Computed values

DFT (PBEsol) run on (100)-oriented Al2ZnPtY surface (I4mm), film thickness 12.2 Å finished: surface energy = 1.56 J/m²
DFT (PBEsol) run on (101)-oriented BiCu3Ba2O6 surface (P4/mmm), film thickness 11.0 Å finished: surface energy = 0.74 J/m²